Simulation summary

Task: estimate the r²SCAN+rVV10 result for one Ir atom on defect-free freestanding single-layer GaSe (remark: not checked against measurements; may not be converged; a trap on the path costs more to leave; assumes that the spin changes freely; this method shows no barrier at that structure).
Answer: energy barrier for passing through the monolayer from the landing site -0.03 eV

Q: What does r2SCAN give for H interstitial at the (111) intrinsic stacking fault in aluminium antimonide (AlSb) (F$\bar{4}$3m) (charge state +1) (remark: not checked against measurements)?
A: The minimum segregation energy over sites in the planar fault, for the side of the polar fault on which the defect has the lower energy, negative if bound to the fault is -0.031 eV.

Q: What does HSE06 give for substitutional N on the O site in amorphous In-Ga-O (In:Ga = 3:1) (O site with d(O–Ga) = 1.95 Å and d(O–In) = 2.14, 2.26, 2.45 Å in the defect-free cell) (remark: a learned potential made the glass; not checked against measurements, and a related check on crystals missed; a single hole may be bound too weakly; one site in one model)?
A: The effective electron correlation energy (U) is -0.26 eV.

Task: estimate the HSE06 on r²SCAN geometries result for an O atom (bonded to 2 Ga and 1 Zn; 3.04 Å from the defect) at an O vacancy holding one H (charge -1; as H on metal; the missing O was bonded to 1 Ga and 2 Zn; nearest metals Zn at 1.6 Å, Zn at 1.7 Å, Zn at 2.1 Å, Zn at 2.2 Å and Zn at 3.3 Å) in non-crystalline In–Ga–Zn oxide with [In]:[Ga]:[Zn] = 1:1:4 (remark: such values missed their lab check; a learned potential made the glass; it may ionize in a larger cell; metals trap two of the electrons, and in HSE06 such forms are almost never as stable as charge +1; includes a lasting rearrangement of the glass).
Answer: electric quadrupole coupling constant C_Q of the O-17 nucleus 4.79 MHz

Q: What does r2SCAN give for a vacancy of O next to a vacancy of O in InGaZnO4 (P2/m) (Ga and Zn ordered in rows, charge 0, on the O site with 2 Ga at 1.88 to 2.15 Å and 2 Zn at 1.97 Å) (remark: the vacancy's electrons may be shared out unevenly)?
A: The Ga Bader charge averaged over 2 atoms located 1.6 Å from the center of the defect is 1.10 e, the O Bader charge averaged over 4 atoms located 2.5 Å from the center of the defect is -1.29 e, the Zn Bader charge averaged over 4 atoms located 2.6 Å from the center of the defect is 1.10 e, the O Bader charge averaged over 2 atoms located 3.4 Å from the center of the defect is -1.30 e and the O Bader charge averaged over 4 atoms located 4.1 Å from the center of the defect is -1.28 e.

Q: What does HSE06 on r²SCAN+rVV10 geometries give for the 180° domain wall on (010) in polar orthorhombic (Pca21) HfO$_{2}$ (reversed tetragonal pattern, in-register polar layers, locally Pbca, under -2% biaxial strain across the polar axis) (remark: not checked against measurements)?
A: The wall energy is -59.2 mJ/m² and the E$_{b}$ for moving the whole wall by one step via oxygen crossing the cation plane is 247.2 mJ/m².

Task: estimate the rev-vdW-DF2//r²SCAN+rVV10 result for the reaction C4H10O3P* + H* → BuPO3H2 at a full inhibitor layer of butylphosphonic acid (bound by BuPO3H2 + OH* → PC4H10O3* + H2O; 0.7 per nm²) on SiOCH model surface of methylated a-SiO$_{2}$ (2.8 Si-CH$_{3}$/nm², 1.4 OH/nm²) (1.45 nm² supercell) (remark: r2SCAN+rVV10 missed its lab check on layers' densities and losses; a lower path may exist; one patch of a glass that a learned potential made; the products lie above the transition state; the saddle may be that of another motion; the slab may have a lower form).
Answer: activation energy barrier 1.28 eV

Task: estimate the RPBE on rescaled r²SCAN geometries result for interstitial sulfur (S$_{i}$) in copper (Cu) (Fm$\bar{3}$m) (minimum-energy position, CN = 6 (S–Cu), via dissociation of H$_{2}$S into dissolved S and free H$_{2}$) (remark: not checked against measurements).
Answer: energy of solution ΔE$_{sol}$ (ZPE not included) 2.79 eV and ZPE-corrected solution energy (ZPE from r2SCAN) 2.72 eV